[DFT-LDA] MnFePtNi (R3m) (remark: not the ground state): spin polarization P close to the Fermi level = -14.01 %, maximum local spin moment = 2.412 μ_B
[DFT-LDA] Mn2Fe2Pt2CoNi (Pm), 1 + 1 superlattice: spin polarization P close to the Fermi level = -3.62 %, maximum local spin moment = 2.714 μ_B